Calculated properties

At the PBEsol (partly with r2SCAN force constants) + T-matrix and Boltzmann transport level, Ti on Ge's site in diamond-cubic Ge in Fd-3m (neutral, 1e20 defects/cm³) (remark: the same calculation in r2SCAN missed its lab check; from a small supercell, whose images affect the defect strongly; the host's gap nearly or wholly closes in this functional) shows a lattice thermal conductivity at 300 K (with only the defect's mass change) of 48.4 W/(m K) and a lattice thermal conductivity at 300 K (with only the defect's force-constant change) of 25.3 W/(m K). At the TASK level, O vacancy in the vicinity of the a-Al2O3/a-ZrO2 interface (5.6 Å from interface 2 in a-ZrO2, coordinated by 3 Zr) (remark: one site in one model; a nearby site is lower; a lower state of another sort isn't counted; the same calculation in HSE06 missed its lab check) shows a transition level above valence band of amorphous ZrO2 (+1/0) of 3.20 eV.